{"formula": "the gas-phase oxidative addition RhCl(PF3) + NH3 → RhH(NH2)Cl(PF3)", "xc": "ωB97X-D3(BJ)", "entropy of activation at 298 K and 1 bar relative to the separated reactants on the triplet path [J/(mol K)]": -129.2, "ZPE(TS) − ZPE(separated reactants) for the triplet channel [kJ/mol]": -7.8}
{"formula": "gas-phase abstraction from Hf(CH3O)4 by atomic hydrogen to form Hf(CH3O)3(HCHO) and H2", "xc": "ωB97X-D3(BJ)", "doublet TS entropy relative to isolated reactants (T = 298 K, p = 1 bar) [J/(mol K)]": -71.6, "ZPE contribution to ΔH‡ relative to the separated reactants on the doublet surface [kJ/mol]": -6.2}
{"formula": "gas-phase reaction MoOF4 + SiH(OSiH3)3 → MoH(O)F3 + SiF(OSiH3)3", "case": "second reactant: a molecular model of a hydride; surface modeled: silica", "xc": "ωB97X-D3(BJ) (ωB97X-V for some structures)", "activation entropy ΔS‡ at 298 K and 1 bar for the singlet pathway from isolated reactants [J/(mol K)]": -183.8, "zero-point energy correction to the activation enthalpy from separated reactants (singlet pathway) [kJ/mol]": 2.3}
{"formula": "gas-phase reaction MoOCl4 + cyclo[OSiH2OSiH2] → MoO(OSiH2OSiH2Cl)Cl3", "case": "second reactant: a molecular model of a siloxane ring of two Si; surface modeled: silica", "xc": "ωB97X-D3(BJ)", "activation entropy ΔS‡ at 298 K and 1 bar for the singlet pathway from isolated reactants [J/(mol K)]": -166.8, "zero-point energy correction to the activation enthalpy from separated reactants (singlet pathway) [kJ/mol]": 3.3}
{"formula": "gas-phase reaction CoCp(CO) + SiF(OH)(OSiH3)2 → CoH(OSiF(OSiH3)2)Cp(CO)", "case": "second reactant: a molecular model of a silanol beside a fluoride; surface modeled: silica", "xc": "ωB97X-D3(BJ)", "activation entropy ΔS‡ at 298 K and 1 bar for the singlet pathway from isolated reactants [J/(mol K)]": -234.0, "zero-point energy correction to the activation enthalpy from separated reactants (singlet pathway) [kJ/mol]": -1.0}
{"formula": "gas-phase reaction between MoO2Br2 and SiH4 yielding the addition product Mo(SiH3O)(OH)Br2", "xc": "ωB97X-D3(BJ)", "activation entropy ΔS‡ at 298 K and 1 bar for the singlet pathway from isolated reactants [J/(mol K)]": -147.3, "zero-point energy correction to the activation enthalpy from separated reactants (singlet pathway) [kJ/mol]": -0.3}
{"formula": "reaction of MoO2Cl2 with H2O2 to form MoO2(OOH)Cl and HCl in the gas phase", "xc": "ωB97X-D3(BJ)", "activation entropy ΔS‡ at 298 K and 1 bar for the singlet pathway from isolated reactants [J/(mol K)]": -170.9, "zero-point energy correction to the activation enthalpy from separated reactants (singlet pathway) [kJ/mol]": -6.8}
{"formula": "the gas-phase reaction HfI4 + cyclo[OSiH2OSiH2] → Hf(OSiH2OSiH2I)I3", "case": "second reactant: a molecular model of a siloxane ring of two Si; surface modeled: silica", "xc": "ωB97X-D3(BJ)", "activation entropy ΔS‡ at 298 K and 1 bar for the singlet pathway from isolated reactants [J/(mol K)]": -156.8, "zero-point energy correction to the activation enthalpy from separated reactants (singlet pathway) [kJ/mol]": 2.4}
{"formula": "the gas-phase protolysis Ga(CH3)3 + HCOOH → Ga(HCOO)(CH3)2 + CH4", "xc": "ωB97X-D3(BJ)", "activation entropy ΔS‡ at 298 K and 1 bar for the singlet pathway from isolated reactants [J/(mol K)]": -177.4, "zero-point energy correction to the activation enthalpy from separated reactants (singlet pathway) [kJ/mol]": -2.6}
{"formula": "gas-phase reaction SiCl3(CH2CH2CH3) + Si(O)(OSiH3)3 → SiCl3(CH2CHCH3) + Si(OH)(OSiH3)3", "case": "second reactant: a molecular model of a non-bridging oxygen, which is an Si-O radical; surface modeled: silica", "xc": "ωB97X-D3(BJ)", "doublet TS entropy relative to isolated reactants (T = 298 K, p = 1 bar) [J/(mol K)]": -220.4, "ZPE contribution to ΔH‡ relative to the separated reactants on the doublet surface [kJ/mol]": -2.5}
{"formula": "reaction of HfCl4 with N2H4 to form Hf(NH2NH)Cl3 and HCl in the gas phase", "xc": "ωB97X-D3(BJ)", "activation entropy ΔS‡ at 298 K and 1 bar for the singlet pathway from isolated reactants [J/(mol K)]": -151.7, "zero-point energy correction to the activation enthalpy from separated reactants (singlet pathway) [kJ/mol]": -6.7}
{"formula": "the gas-phase abstraction Pt(CH3)3Cp + H → Pt(CH2)(CH3)2Cp + H2", "xc": "ωB97X-D3(BJ)", "doublet TS entropy relative to isolated reactants (T = 298 K, p = 1 bar) [J/(mol K)]": -106.3, "ZPE contribution to ΔH‡ relative to the separated reactants on the doublet surface [kJ/mol]": -5.3}
{"formula": "gas-phase reaction between OsO4 and H2 yielding the addition product OsO2(OH)2", "xc": "ωB97X-D3(BJ)", "activation entropy ΔS‡ at 298 K and 1 bar for the singlet pathway from isolated reactants [J/(mol K)]": -112.1, "zero-point energy correction to the activation enthalpy from separated reactants (singlet pathway) [kJ/mol]": 13.0}
{"formula": "gas-phase reaction between MoOCl4 and SiH2Cl2 yielding the addition product Mo(SiH2ClO)Cl5", "xc": "ωB97X-D3(BJ)", "activation entropy ΔS‡ at 298 K and 1 bar for the singlet pathway from isolated reactants [J/(mol K)]": -179.6, "zero-point energy correction to the activation enthalpy from separated reactants (singlet pathway) [kJ/mol]": 3.8}
{"formula": "gas-phase silylation Cu(iPr-amd) + Si2H6 → Cu(SiH3) + SiH3N(C(CH3)(NCH(CH3)2))(CH(CH3)2)", "case": "iPr-amd: N,N'-diisopropylacetamidinate", "xc": "ωB97X-D3(BJ)", "activation entropy ΔS‡ at 298 K and 1 bar for the singlet pathway from isolated reactants [J/(mol K)]": -189.3, "zero-point energy correction to the activation enthalpy from separated reactants (singlet pathway) [kJ/mol]": 9.3}
{"formula": "homogeneous gas reaction SiH2Cl2 + SiCl3 → SiH2Cl + SiCl4 (abstraction route)", "xc": "ωB97X-D3(BJ)", "doublet TS entropy relative to isolated reactants (T = 298 K, p = 1 bar) [J/(mol K)]": -134.3, "ZPE contribution to ΔH‡ relative to the separated reactants on the doublet surface [kJ/mol]": -3.4}
{"formula": "the gas-phase reaction Mo(cyclo[CH2CHCHCHCHCHCH])(CO)2 + Si(NH2)4 → MoH(cyclo[CH2CHCHCHCHCHCH])(NHSi(NH2)3)(CO)2", "case": "second reactant: a molecular model of an amino group; surface modeled: silicon nitride", "xc": "ωB97X-D3(BJ)", "activation entropy ΔS‡ at 298 K and 1 bar for the singlet pathway from isolated reactants [J/(mol K)]": -175.7, "zero-point energy correction to the activation enthalpy from separated reactants (singlet pathway) [kJ/mol]": -9.1}
{"formula": "gas-phase conversion of GaF3 to Ga(SiH3)F2 via silylation by Si2H6 with release of SiH3F", "xc": "ωB97X-D3(BJ)", "activation entropy ΔS‡ at 298 K and 1 bar for the singlet pathway from isolated reactants [J/(mol K)]": -158.5, "zero-point energy correction to the activation enthalpy from separated reactants (singlet pathway) [kJ/mol]": 7.3}
{"formula": "the gas-phase ligand exchange Rh(CH2CHCH2)3 + Al(CH3)3 → Rh(CH2CHCH2)2(CH3) + Al(CH2CHCH2)(CH3)2", "xc": "ωB97X-D3(BJ)", "activation entropy ΔS‡ at 298 K and 1 bar for the singlet pathway from isolated reactants [J/(mol K)]": -215.2, "zero-point energy correction to the activation enthalpy from separated reactants (singlet pathway) [kJ/mol]": 14.2}
{"formula": "gas-phase reaction MoO2Br2 + C6H5OH → MoO2(OC6H5)Br + HBr", "case": "second reactant: a molecular model of a phenolic hydroxyl; surface modeled: an oxidised carbon mask, or a resist", "xc": "ωB97X-D3(BJ)", "activation entropy ΔS‡ at 298 K and 1 bar for the singlet pathway from isolated reactants [J/(mol K)]": -176.0, "zero-point energy correction to the activation enthalpy from separated reactants (singlet pathway) [kJ/mol]": -13.0}
{"formula": "the gas-phase reaction Ru(EtCp)(dmpd) + Si(OH)4 → Ru(OSi(OH)3)(dmpd) + EtCpH", "case": "second reactant: a molecular model of a silanol, in a model with no Si-H; surface modeled: silica; EtCpH: 1-ethylcyclopentadiene, dmpd: 2,4-dimethylpentadienyl", "xc": "ωB97X-D3(BJ)", "activation entropy ΔS‡ at 298 K and 1 bar for the singlet pathway from isolated reactants [J/(mol K)]": -182.9, "zero-point energy correction to the activation enthalpy from separated reactants (singlet pathway) [kJ/mol]": -9.7}
{"formula": "gas-phase reaction Si(CH3)3(N(CH3)2) + SiH(NH2)3 → SiH(CH3)3 + Si(NH2)3(N(CH3)2)", "case": "second reactant: a molecular model of a hydride on nitride; surface modeled: silicon nitride", "xc": "ωB97X-D3(BJ)", "activation entropy ΔS‡ at 298 K and 1 bar for the singlet pathway from isolated reactants [J/(mol K)]": -223.7, "zero-point energy correction to the activation enthalpy from separated reactants (singlet pathway) [kJ/mol]": 12.2}
{"formula": "vapor-phase ligand metathesis of SiHCl3 with Al(CH3)3 giving SiCl3CH3 and AlH(CH3)2", "xc": "ωB97X-D3(BJ)", "activation entropy ΔS‡ at 298 K and 1 bar for the singlet pathway from isolated reactants [J/(mol K)]": -191.8, "zero-point energy correction to the activation enthalpy from separated reactants (singlet pathway) [kJ/mol]": 10.8}
{"formula": "the gas-phase abstraction Ir(MeCp)(chd) + NH2 → Ir(cyclo[C(CH2)CHCHCHCH])(chd) + NH3", "case": "chd: 1,3-cyclohexadiene", "xc": "ωB97X-D3(BJ)", "doublet TS entropy relative to isolated reactants (T = 298 K, p = 1 bar) [J/(mol K)]": -151.1, "ZPE contribution to ΔH‡ relative to the separated reactants on the doublet surface [kJ/mol]": -1.3}